Formula, System, Method, Remark, "Segregation energy of beryllium relative to the middle of the film, negative if favourable [eV per Be]"
"freestanding (001)-oriented Hf₀.₅Zr₀.₅O₂ thin film 6 cation layers thick, cut from the ferroelectric orthorhombic Pca2_1 phase", "c-axis polar, Hf and Zr planes alternating, (1×2) cell, 2 OH⁻ adsorbed at the positive polar face and 2 H⁺ at the negative polar face, 1 Be substituted for Hf and 1 O vacancy in each 53 Å² cell, dopants in the first cation layer of the negative polar face", LDA on r2SCAN+rVV10 geometries, the same calculation in r2SCAN+rVV10 missed its lab check; includes a lasting rearrangement of the host; the doped film is only metastable with the dopants in the middle; includes a rearrangement of a face with the dopants in the middle, -1.961
a free-standing (0001) film of 7 cation layers cut from wurtzite (P63mc) ZnO, "2×2 cell, with 2 × (OH⁻ added on the positive face and H⁺ added on the negative face), doped with 1 Be for Zn per 36 Å² cell, dopants in the outermost cation layer at the polarization's positive face", r2SCAN+rVV10, this method missed its lab check, -0.185